{"formula": "CaTe(100) with a Cu₂ZnSiTe₄(001) overlayer", "xc": "r²SCAN+rVV10", "work of separation W_sep [J/m^2]": 0.52, "shortest nearest-neighbor distance across the interface [Å]": 2.53, "dipole potential step across the interface [eV]": 0.76}
{"formula": "Nb₂O₅(100)/AgAlTe₂(101) interface", "xc": "r²SCAN+rVV10 with HSE06 band edges", "VBO (Nb₂O₅ relative to AgAlTe₂) [eV]": -3.55, "CBO (Nb₂O₅ relative to AgAlTe₂) [eV]": -1.40}
{"formula": "β-Al₀.₇₅In₀.₂₅GaO₃/β-Al₁.₅In₀.₂₅Ga₀.₂₅O₃ heterojunction on β-Ga₂O₃(010)", "xc": "a dielectric-dependent hybrid+SOC", "remark": "this method failed a lab check: barrier for holes", "VBO (β-Al₀.₇₅In₀.₂₅GaO₃ relative to β-Al₁.₅In₀.₂₅Ga₀.₂₅O₃) [eV]": 0.170}
{"formula": "Sb₂Se₃(100) with a Ru(0001) overlayer", "xc": "r²SCAN+rVV10", "remark": "this method failed a lab check: work of separation", "work of separation W_sep [J/m^2]": 2.21}
{"formula": "Sm₀.₇Ba₀.₃O₁.₃₅/GaN gate stack", "xc": "r²SCAN with hybrid band edges", "remark": "a learned potential made the glass; this method failed a lab check: barrier for electrons; 4f levels left out", "CBO (Sm₀.₇Ba₀.₃O₁.₃₅ relative to GaN) [eV]": 1.154}
{"formula": "IrO₂(110) with a LaOBr(001) overlayer", "xc": "r²SCAN+rVV10", "remark": "this method missed its lab check", "out-of-plane electronic dielectric constant of the film": 4.27}
{"formula": "Cu(001)/zircon-type HfSiO₄(100) stack", "xc": "r²SCAN+rVV10", "remark": "this method failed a lab check: a work of adhesion's change between two substrates", "work of separation W_sep [J/m^2]": 0.94, "work of adhesion (capped at twice the metal surface energy) [J/m^2]": 0.94, "contact angle [°]": 122}
{"formula": "R3m InGaZnO4(11-20) on Cmc21 Si2N2O(110)", "xc": "r²SCAN+rVV10 with HSE06 band edges", "VBO (InGaZnO₄ relative to Si₂N₂O) [eV]": -0.70, "CBO (InGaZnO₄ relative to Si₂N₂O) [eV]": -4.36}
{"formula": "Pnma YScO3(100) on C2/c Y2MoO6(010)", "xc": "r²SCAN+rVV10", "work of separation W_sep [J/m^2]": 2.05, "shortest nearest-neighbor distance across the interface [Å]": 2.02, "dipole potential step across the interface [eV]": -0.55}
{"formula": "GaAs₀.₅₆₂₅Sb₀.₄₃₇₅/In₀.₆₈₇₅Ga₀.₃₁₂₅As heterojunction on InP(110)", "xc": "HSE06+SOC", "CBO (In₀.₆₈₇₅Ga₀.₃₁₂₅As relative to GaAs₀.₅₆₂₅Sb₀.₄₃₇₅) [eV]": -0.436, "VBO (GaAs₀.₅₆₂₅Sb₀.₄₃₇₅ relative to In₀.₆₈₇₅Ga₀.₃₁₂₅As) [eV]": 0.284, "calculated energy gap of GaAs₀.₅₆₂₅Sb₀.₄₃₇₅ [eV]": 0.653, "calculated energy gap of In₀.₆₈₇₅Ga₀.₃₁₂₅As [eV]": 0.500}
{"formula": "Lu5Si3 on 4H-SiC(0001)", "xc": "r²SCAN with HSE06 band edges", "remark": "this method failed its lab check", "n-type barrier height [eV]": 1.37, "p-type barrier height [eV]": 1.76}
{"formula": "Co₂Si–BP(001) interface", "xc": "r²SCAN with HSE06 band edges", "remark": "this method failed a lab check: a barrier's change between two contacts on one III–V crystal; this method failed a lab check: a barrier's change between two nitrides or other such compounds on Si or Ge", "n-type barrier height [eV]": 1.33, "p-type barrier height [eV]": 0.61}
{"formula": "LaSn3 on AlAs(110)", "xc": "r²SCAN with HSE06 band edges", "remark": "this method failed its lab check", "n-type barrier height [eV]": 0.96, "p-type barrier height [eV]": 1.03}
{"formula": "Ta2Se on ZnO(10-10)", "xc": "r²SCAN with HSE06 band edges", "remark": "this method failed its lab check", "n-type barrier height [eV]": -0.24, "p-type barrier height [eV]": 2.74}
{"formula": "Sb3Mo on amorphous ZrO2", "xc": "r2SCAN", "remark": "a learned potential made the glass", "electrode work function (WF) after interface cleavage [eV]": 4.502, "unrelaxed interfacial separation energy per unit area [J/m^2]": 0.303}
{"formula": "C₄₉-TiSi₂–diamond(111) interface", "xc": "r²SCAN with HSE06 band edges", "remark": "this method failed its lab check", "n-type barrier height [eV]": 3.90, "p-type barrier height [eV]": 1.39}
{"formula": "Ho₂O₃(100) with an AgTcO₄(001) overlayer", "xc": "r²SCAN+rVV10", "work of separation W_sep [J/m^2]": 1.07, "shortest nearest-neighbor distance across the interface [Å]": 2.08, "dipole potential step across the interface [eV]": -0.40}
{"formula": "Sr–c-BN(001) interface", "xc": "r2SCAN", "interfacial energy per unit area (γ_int) [J/m^2]": 3.11}
{"formula": "PbI₂/Bi₂Te₂Se bilayer", "xc": "r²SCAN+rVV10 with HSE06 band edges", "remark": "this method failed a lab check: barrier for holes", "VBO (Bi₂Te₂Se relative to PbI₂) [eV]": 1.118}
{"formula": "ScAlN₂(010) [wurtzite (10-10)] with a NiMnSb(110) overlayer", "xc": "r²SCAN+rVV10", "shortest nearest-neighbor distance across the interface [Å]": 1.98, "dipole potential step across the interface [eV]": 1.78}
{"formula": "P63/mmc Hf(10-10) on P2/c ZnWO4(010)", "xc": "r²SCAN+rVV10", "remark": "this method failed a lab check: work of separation", "work of separation W_sep [J/m^2]": 2.56}
{"formula": "BaMg₂Bi₂(0001) with a CoSi(110) overlayer", "xc": "r²SCAN+rVV10", "remark": "this method failed a lab check: work of separation", "work of separation W_sep [J/m^2]": 1.34}
{"formula": "Ca5Au2 on Si(001)", "xc": "r²SCAN with HSE06 band edges", "remark": "this method failed its lab check", "n-type barrier height [eV]": 0.27, "p-type barrier height [eV]": 0.84}
{"formula": "PbHf₀.₇₅Sn₀.₂₅O₃/Sr₀.₅Ca₀.₅HfO₃ heterojunction on Sr₀.₅Ca₀.₅HfO₃(001)", "xc": "a dielectric-dependent hybrid+SOC", "VBO (PbHf₀.₇₅Sn₀.₂₅O₃ relative to Sr₀.₅Ca₀.₅HfO₃) [eV]": 1.051, "calculated energy gap of PbHf₀.₇₅Sn₀.₂₅O₃ [eV]": 3.102, "calculated energy gap of Sr₀.₅Ca₀.₅HfO₃ [eV]": 6.492}
{"formula": "HfO₂ with a CdW metal gate", "xc": "r2SCAN", "remark": "a learned potential made the glass; this method failed a lab check: effective work function on HfO₂", "Φm,eff [eV]": 3.794}
{"formula": "Si(111)/Er₃Si₅(0001) heterointerface with Ga atoms occupying Si sites", "case": "sheet concentration of 1.3×10¹⁴ atoms/cm²", "xc": "HSE06", "remark": "a nearly equal site gives another shift; an idealized interface; the same calculation in r2SCAN failed its lab check", "Schottky barrier height for electrons, φBn [eV]": 0.42, "SBH for holes [eV]": 0.73}
{"formula": "NiSi₂–3C-SiC(001) interface", "xc": "r2SCAN", "interfacial energy per unit area (γ_int) [J/m^2]": 1.59}
{"formula": "Nb(110)/ζ-Fe2N-type Mo₂C(101) stack", "xc": "r²SCAN+rVV10", "vertical distance across the interface [Å]": 1.25}
{"formula": "TaC(100) with a Zr₃GeO₈(001) overlayer", "xc": "r²SCAN+rVV10", "remark": "an idealized interface; this method failed its lab check", "clamped-ion inverse interface capacitance [m²/F]": -0.7, "extra SiO₂-equivalent thickness with electronic screening only [Å]": -0.2}
{"formula": "AlGaAs₂(100) [zincblende (110)]/Pb₂O₃(100) interface", "xc": "r²SCAN+rVV10 with HSE06 band edges", "VBO (AlGaAs₂ relative to Pb₂O₃) [eV]": 1.63, "CBO (AlGaAs₂ relative to Pb₂O₃) [eV]": 1.39}
{"formula": "Rh(001)/Si₃N₄(0001) (α-silicon nitride type) stack", "xc": "r²SCAN+rVV10", "remark": "this method failed its lab check", "work of separation W_sep [J/m^2]": 2.84, "work of adhesion (capped at twice the metal surface energy) [J/m^2]": 2.84, "contact angle [°]": 94}
{"formula": "CdZnTe₂(100) [zincblende (110)] with a Rh₂P(110) overlayer", "xc": "r²SCAN+rVV10", "shortest nearest-neighbor distance across the interface [Å]": 2.62, "dipole potential step across the interface [eV]": 0.38}